DFT results

Crystal; Symmetry; Theory; Remark; Pugh ratio (K/G); Longitudinal sound velocity [km s⁻¹]; vt [km s⁻¹]; Average sound velocity [km s⁻¹]; Debye temperature [K]; Minimum phonon thermal conductivity [W m⁻¹ K⁻¹]; observed
hexagonal close-packed Na; -; DFT (r2SCAN); metallic, and in good metals electrons carry most of the heat; 2.77; 3.35; 1.65; 1.86; 165; 0.33; "Debye temperature 159 K (hcp, calorimetric, low-temperature limit); Na (Im-3m): transverse speed of sound 1620 m/s (at 12 MHz); Na (bcc, Im-3m): longitudinal speed of sound 3310 m/s"
Tl2Hg3Te4; C2/c; r2SCAN+rVV10; -; 1.97; 2.18; 1.20; 1.34; 125; 0.25; -
double perovskite Ba2CoWO6; -; r2SCAN+U; -; 2.09; 5.52; 2.99; 3.33; 418; 1.1; -
C12H13CdCl2N5; P-1; r2SCAN+rVV10; -; 2.33; 3.60; 1.88; 2.11; 286; 0.86; -
Ca4Al2(CO3)(OH)12·5H2O; P1; r2SCAN+rVV10; -; 2.13; 5.78; 3.11; 3.47; 507; 1.6; -
CaNi4Cu; P-6m2; DFT (r2SCAN); metallic, and in good metals electrons carry most of the heat; 1.99; 5.69; 3.12; 3.48; 434; 1.2; -
CaY3Se4; I4/mmm; DFT (r2SCAN); metallic, and in good metals electrons carry most of the heat; 1.85; 4.96; 2.78; 3.10; 318; 0.70; -
Ag2CdSnSe2S2; C2; r2SCAN+rVV10; -; 4.41; 3.64; 1.52; 1.72; 173; 0.43; -
Y4ScS7; Cm; DFT (r2SCAN); metallic, and in good metals electrons carry most of the heat; 1.96; 5.99; 3.30; 3.68; 390; 0.89; -
ZnAlGe2As4; Fmm2; DFT (r2SCAN); metallic, and in good metals electrons carry most of the heat; 1.90; 4.67; 2.60; 2.89; 302; 0.68; -
CrTiVS4; Cm; DFT (r2SCAN); -; 1.37; 6.26; 3.81; 4.21; 486; 1.2; -
Ir2In2Ga; Immm; DFT (r2SCAN); metallic, and in good metals electrons carry most of the heat; 2.51; 4.37; 2.23; 2.50; 284; 0.72; -
U4RhGa12; Im-3m; DFT (r2SCAN); metallic, and in good metals electrons carry most of the heat; 1.35; 4.46; 2.72; 3.00; 337; 0.78; -
Nb2CSeS; P3m1; r2SCAN+rVV10; metallic, and in good metals electrons carry most of the heat; 1.53; 4.73; 2.79; 3.09; 360; 0.88; -
Pt2InSi2; C2/m; DFT (r2SCAN); metallic, and in good metals electrons carry most of the heat; 2.61; 4.54; 2.28; 2.56; 296; 0.76; -
BiIn3S4; Cc; r2SCAN+rVV10; -; 2.36; 3.24; 1.69; 1.89; 191; 0.43; -
Ba6Ni5O15; R32; r2SCAN+U; -; 2.13; 5.35; 2.87; 3.21; 396; 1.1; -
CaScZrPt2; I-4m2; DFT (r2SCAN); metallic, and in good metals electrons carry most of the heat; 3.61; 4.14; 1.86; 2.10; 220; 0.54; -
MoNiB; Pnma; DFT (r2SCAN); metallic, and in good metals electrons carry most of the heat; 1.89; 7.67; 4.27; 4.76; 653; 1.9; -
Cu2Fe2Ge4O13; P2_1/m; r2SCAN+U; -; 2.04; 5.71; 3.11; 3.47; 451; 1.3; -
Hf3Nb2Ga3; P63/mcm; DFT (r2SCAN); metallic, and in good metals electrons carry most of the heat; 1.61; 5.05; 2.95; 3.27; 369; 0.88; -
Cs2LiScI6; P-3m1; r2SCAN+rVV10; -; 2.66; 2.18; 1.09; 1.22; 107; 0.21; -
Y2NiSn6; Cmmm; DFT (r2SCAN); metallic, and in good metals electrons carry most of the heat; 1.56; 4.21; 2.47; 2.74; 282; 0.61; -
H5As3O10; P-1; r2SCAN+rVV10; -; 1.46; 4.09; 2.45; 2.71; 375; 1.1; -